4H-SiC:Al (P63mc, [Al] = 1.0×10²¹ cm⁻³, 2.08% of Si sites), charge-neutral periodic doping, hexagonal site bonded to 4 carbon atoms, cell fixed to the undoped r2SCAN lattice, dopant site symmetry 3m, no spin-orbit interaction by LAK on r²SCAN geometries (remark: the same calculation in HSE06 missed its lab check; another form is close in energy, and other methods may prefer it) => free-hole optical mass m_opt 1.16 m_e, unscreened plasma energy ħω_p 1.09 eV
β-ZrF4(100), reaction Zr(NH2)2* + F* + NH3(g) → Zr(NH2)3* + HF(g) at a top Zr atom (originally bonded to 6 F), 1.54 nm² cell by ωB97M-V//r²SCAN+rVV10 (remark: not checked against measurements; a state may be metastable) => ΔE_uptake of the ligand 0.98 eV
amorphous indium gallium zinc oxide with an atomic ratio of In:Ga:Zn = 1:4:1, Zn atom (neighbours O at 1.89, 1.89, 2.15 and 2.32 Å; nearest metal Ga at 2.79 Å; 4.29 Å from the defect) at an O vacancy (charge +1; the missing O was bonded to 1 In and 2 Ga; nearest metals Ga at 1.7 Å, Ga at 2.2 Å, In at 2.5 Å, Ga at 3.1 Å and Ga at 3.4 Å) by HSE06 on r²SCAN geometries (remark: a learned potential made the glass; this form is never the stable one in HSE06) => local s spin magnetization inside the PAW sphere 0.003 electrons, α minus β p-electron population in the atom's PAW sphere 0.001 electrons, d-projected spin population within the atomic PAW sphere 0.001 electrons
bare TiN(100) slab, reaction TiCl4 → TiCl3* + Cl* at a full inhibitor layer of bis(dimethylamino)dimethylsilane (bound by SiMe2(NMe2)2 → SiC4H12N* + C2H6N*; 1.1 per nm²), less one molecule per cell,, simulation cell cross-section 1.78 nm² by r²SCAN+rVV10 (remark: its electronic state is in doubt) => shorter reacting Ti-Cl distance at the transition state 2.62 angstrom, longer forming-or-breaking Ti-Cl distance at the TS 3.80 angstrom, reacting Ti-N distance at the transition state 1.95 angstrom
gaseous Ga(CF3), name: (trifluoromethyl)gallium by ωB97X-D3(BJ) => Ga–C distance 2.132 angstrom
wurtzite AlN with Ca on 8.33% of the cation sites and Si on 8.33% of the cation sites, (0001) film at +1% biaxial strain, one quasi-random Al40Ca4Si4N48 cell, single domain by PBEsol (remark: the same calculation in r2SCAN+rVV10 missed its lab check) => piezoelectric charge constant d33,f of a clamped film, perpendicular to the film plane 6.35 pm/V
amorphous indium gallium zinc oxide with an atomic ratio of In:Ga:Zn = 2:1:1, O atom (of a hydroxyl; neighbours Ga at 1.95 Å (which has 4 O), Zn at 2.08 Å (4 O), Zn at 2.10 Å (5 O); H at 0.992 Å; 0.99 Å from the defect) at interstitial H (charge -1; as a hydroxyl; nearest metals Ga at 2.3 Å, Ga at 2.4 Å, Zn at 2.6 Å, Zn at 2.6 Å and Zn at 2.6 Å) by r²SCAN (remark: such values missed their lab check; a learned potential made the glass; it may ionize in a larger cell; metals trap two of the electrons, and in HSE06 such forms are almost never as stable as charge +1) => NQCC C_Q for ¹⁷O -4.32 MHz, asymmetry parameter of the nuclear quadrupole interaction 0.49
vapor-phase oxidative addition (OA) step Mo(CO)5 + HCl → MoHCl(CO)5 by ωB97X-D3(BJ) => d(Cl–H) of the broken bond in the product 3.99 angstrom, product Mayer bond order for the broken chlorine–hydrogen bond 0.00, new Mo–Cl bond length in the product 2.46 angstrom, Mayer bond order between the newly bonded Mo and Cl atoms in the product 0.96, new Mo–H bond length in the product 1.70 angstrom, Mayer bond order between the newly bonded Mo and H atoms in the product 0.70
amorphous HfO2 surface with an OH density of 6.7 nm⁻², reaction O-[C4H12NSi]* + Hf(NMe2)4 → O-Hf(NMe2)3* + [C4H12NSi]NMe2 (Hf(NMe2)4 = tetrakis(dimethylamido)hafnium) at a full inhibitor layer of bis(dimethylamino)dimethylsilane (bound by SiMe2(NMe2)2 + H* → SiC4H12N* + C2H7N; 1.7 per nm²), less one molecule per cell,, lateral cell area 1.19 nm², under 10 Pa of gas by transition-state theory on ωB97M-V//r²SCAN+rVV10 (remark: not checked against measurements; from a constrained structure, not a true saddle; one patch of a glass that a learned potential made; other bonds change too; the separated products may be too high; with estimated vibrations) => log10 of the net turnover frequency in s⁻¹ at 150 °C, neglecting competing reactions -7.2, log10 of the net turnover frequency in s⁻¹ at 250 °C, neglecting competing reactions -6.1, log10 of the net turnover frequency in s⁻¹ at 350 °C, neglecting competing reactions -6.4
F interstitial in an amorphous In-Zn mixed oxide (In:Zn = 1:1 by moles of metal), charge -1, as a fluoride ion, with F bonded to Zn at 2.10 Å, Zn at 2.11 Å, In at 2.29 Å by r²SCAN (remark: a learned potential made the glass) => highest harmonic vibrational frequency of the defect atoms (host fixed) 344 cm-1, net Bader charge of that fluorine atom -0.81 e
the reaction Al(CH3)Cl* → Al(CH3)* + Cl* on Rh(111) by rev-vdW-DF2 (remark: the saddle is mainly another motion than the bond's breaking) => dTS(Al-Cl), breaking bond 2.40 angstrom, modulus of the imaginary harmonic frequency of the transition structure on a rigid slab 55 cm-1, Bader charge on the adsorbate in the transition state (net) 0.77 e, ZPE correction to Ea,fwd -0.01 eV
surface reaction MoO2(NH2)Br2(ads) → MoO2(NH2)Br(ads) + Br(ads) on the Mo/N-terminated (001) plane of β-Mo2N by RPBE//rev-vdW-DF2 (remark: this method puts whole depositions too far uphill) => ΔrE for separately adsorbed species -1.02 eV
amorphous InGaZnO4 of low density (4.75 g/cm³), In atom (neighbours O at 2.07, 2.10, 2.10 and 2.44 Å; H at 1.80 Å; nearest metal Ga at 3.05 Å; 1.8 Å from the defect) at interstitial H (charge -1; as H on metal; nearest metals In at 1.8 Å, Ga at 3.0 Å, Ga at 3.0 Å, In at 3.0 Å and Zn at 3.1 Å) by r²SCAN (remark: such values missed their lab check, which had only other elements; a learned potential made the glass; usually not the lowest form at this charge) => ¹¹⁵In NMR quadrupolar coupling parameter C_Q 285 MHz, asymmetry parameter of the nuclear quadrupole interaction 0.36
RhTaGe (Pnma), r²SCAN geometry, b < a < c setting by HSE06 => average Fermi velocity 3.41 ×10⁵ m/s
bare (111) face of copper, bis(ethylcyclopentadienyl)ruthenium adsorbed on a full inhibitor layer of 1,3-dimethylimidazol-2-ylidene (bound by IMe → C5H7N2* + ½ H2; 3.4 per nm²), less one molecule per cell,, simulation cell cross-section 1.48 nm² by optB88-vdW//r²SCAN+rVV10 (remark: not checked against measurements) => molecular E_ads, negative for exothermic adsorption -1.03 eV
rhombohedral yttrium oxyfluoride (R-3m), Si_i by r²SCAN => net atomic charge of Si from Bader analysis, defect charge state +2 1.81 e, net atomic charge of Si from Bader analysis, defect charge state 0 0.72 e, net atomic charge of Si from Bader analysis, defect charge state -2 -0.65 e
AlNaSi (P4/nmm), geometry optimized at the r²SCAN level by PBEsol + Boltzmann transport with a constant mean free path (remark: the same calculation in r2SCAN missed its lab check; so anisotropic that a polycrystal's value can lie far from the mean) => 295 K Hall concentration (unsigned, from the mean Hall coefficient) 0.0977 ×10²² cm⁻³, μH/λ at 295 K (mean free path λ in nm) 11.1 cm²/(V s)
SiI3N(CH3)2(ads) → N(CH3)2(ads) + SiI3(ads) on Si-terminated t-WSi2(112) by RPBE//rev-vdW-DF2 (remark: not checked against measurements) => ΔrE for separately adsorbed species -1.62 eV
the gas-phase reaction Ru(dmbd)(CO)2 + Si(NH2)(OSiH3)3 → RuH(NHSi(OSiH3)3)(dmbd)(CO)2, second reactant: a molecular model of an amino group on oxide; surface modeled: silicon oxynitride; dmbd: 2,3-dimethylbutadiene by r²SCAN-D4//ωB97X-D3(BJ) (remark: not checked against measurements) => H(products) − H(reactants) at 298 K 20.2 kJ mol⁻¹
the gas-phase dissociative electron attachment e⁻ + Me2O → CH2OMe⁻ (rearranged) + H, parent molecule: dimethyl ether by B2GP-PLYP-D3(BJ)//ωB97X-D3(BJ) (remark: not checked against measurements) => thermodynamic threshold energy at 0 K 2.22 eV
amorphous Si2N2O with 1.7 NH2, 3.4 OH and 3.4 NH per nm², reaction N-H* + AsH3 → N-AsH2* + H2, 1.18 nm² cell, gas at 10 Pa by transition-state theory on ωB97M-V//r²SCAN+rVV10 (remark: r2SCAN+rVV10 missed its lab check on sticking probabilities; its edge-sharing tetrahedra may be unusually reactive; one patch of a glass that a learned potential made; the slab has a lower form; with estimated vibrations) => decadic logarithm of the rate coefficient in s⁻¹ for reaction out of the adsorbed state at 250 °C -11.7
Si3N4 on the polar faces of GaN, N atom (bonded to 1 H at 1.02 Å and 2 Si at 1.77 to 1.80 Å; 1.8 Å into the amorphous Si3N4 from the interface at the N face (000-1) of GaN) in a stack by r²SCAN ΔSCF on HSE06 geometries (remark: atoms' shifts narrowly missed their lab check; one small model of the interface; includes this model's interface dipole) => N 1s XPS peak shift toward higher binding energy from the average position inside the GaN 0.80 eV
reaction 2 Al(CH3)3(g) + 5 MoO2Cl2(g) → Mo(s) + 4 MoOCl2(g) + 2 AlCl(g) + 6 CO(g) + 9 H2(g) by r²SCAN+rVV10//rev-vdW-DF2 (remark: this method missed its lab check, putting depositions too far uphill) => reaction energy without zero-point or thermal corrections 21.06 eV, ΔG_rxn (200 °C, each gas at 1 bar) 10.16 eV, ΔG_rxn (300 °C, each gas at 1 bar) 8.28 eV, ΔG_rxn (400 °C, each gas at 1 bar) 6.40 eV
TiO2 (rutile phase, 8-f.u. supercell, 1 Ti replaced with Ge), P1 phase, epitaxially strained in the (101) plane to match SnO2 by r²SCAN+rVV10 (remark: not checked against measurements) => calculated VBM–CBM gap 2.51 eV